Computed values

| crystal | space group | system | method | remark | result |
|---|---|---|---|---|---|
| hexagonal YSeF | P63/mmc | - | hybrid DFT (HSE06) | - | computed band gap 2.74 eV |
| tetragonal CoNi2Sn intermetallic | P4/mmm | - | DFT (PBEsol) | - | a-axis length 3.646 Å; lattice parameter c 3.734 Å; mass density 9.869 g/cm^3; average nearest-neighbor distance 2.578 Å |
| FePtPd3Ir3 | Pmm2 | spins parallel | TM | - | cell volume per atom 14.1 Å3/atom |
| rhombohedral strontium bismuth oxide (SrBi2O4) | R-3m | - | M08-HX | - | computed band gap 5.22 eV |
| MgHg3SeSTe2 | Cm | - | DFT (r2SCAN) | - | ΔHf -0.49 eV per atom |
| rhombohedral ScRh4In3 intermetallic | R-3m | shear strain of +2.25% between the [1-100] and [0001] directions | DFT (r2SCAN) | doubtful: the average over energy may be far from the value at the Fermi level itself, and can even change the other way | DOS near EF (about ±0.2 eV) 0.471 states/eV per atom |
| triclinic CH8N4O4Te | P-1 | under biaxial strain of -2% in the (100) plane | HSE06+D3(BJ) | - | electron band mass 0.91 m0 |
| Ni5PbSi | P4/mmm | - | TM | - | computed band gap 0.00 eV |
| cubic Li2CdIn intermetallic | F-43m | - | PET-OMAD-S (machine-learned potential) | - | cell volume per atom 18.4 Å3/atom |
| trigonal MgCd5S4Te2 | P3m1 | - | BEEF-vdW | - | GH 13.72 GPa; VRH-averaged elastic modulus E 37.16 GPa; elastic constant C11 60.78 GPa; elastic constant C12 34.88 GPa; elastic constant C13 29.52 GPa; elastic constant C33 71.61 GPa |
| tetragonal PbGeTe6 | P4/mmm | - | DFT-LDA | - | DOS near EF (about ±0.2 eV) 0.408 states/eV per atom |
| monoclinic ordered Mg0.5Cd0.5S0.5Te0.25Se0.25 | Pm | - | mTASK | - | computed smallest direct gap 3.048 eV |
| SrCdCu4O6 | Pmm2 | - | rMS-RPBEl | - | computed band gap 0.00 eV |
| DyPo | R-3m | +2.4% biaxial strain in the (11-20) plane | SCAN+rVV10 | - | DOS near EF (about ±0.4 eV) 1.215 states/eV per atom; highest spin moment of any atom 4.331 μ_B |
| monoclinic C2H3N | P21/c | at 6 GPa | DFT-LDA | - | computed smallest direct gap 5.282 eV |
| monoclinic Ga2Al3BAs6 | Cm | biaxially strained by +2.4% in the (010) plane, cell otherwise fixed | DFT (r2SCAN) | - | harmonic mean of the directional hole effective masses 0.174 m0; E(ε) − E(0) 14.89 meV per atom; average in-plane stress (tensile positive) 4.427 GPa |
| monoclinic Ag3Cu5 intermetallic | Cm | - | hybrid DFT (HSE06) | - | ΔHf 0.09 eV per atom |
| orthorhombic sodium silver indium selenide (NaAgIn2Se4) | Fmm2 | - | r²SCANh | - | computed band gap 1.38 eV |
| GdScSi | I4/mmm | - | optPBE-vdW | doubtful: it includes the strain energy of another functional's geometry | ΔHf -0.65 eV per atom |
| rhombohedral CaTl2Se2O8 | R-3m | - | DFT-LDA | doubtful: it includes the strain energy of another functional's geometry | ΔHf -1.42 eV per atom |
| rhombohedral thallium bismuth sulfide (TlBiS2) | R3m | - | PET-OMat-S (machine-learned potential) | - | GH 14.32 GPa; VRH-averaged elastic modulus E 37.58 GPa; elastic constant C11 57.66 GPa; elastic constant C12 23.01 GPa; elastic constant C13 21.50 GPa; elastic constant C33 52.85 GPa |
| InGa2AlSb4 | Fmm2 | - | DFT (PBEsol) | - | median optical excitation energy 2.825 eV; energy relative to the ordered I-4 structure 2.302 meV per atom |
| orthorhombic Zn7S3Se4 | Imm2 | under biaxial strain of -1% in the (001) plane | DFT (r2SCAN) | - | electron band mass 0.15 m0 |
| orthorhombic La4Au3Pb intermetallic | Pmm2 | - | DFT (r2SCAN) | - | ΔHf -0.84 eV per atom |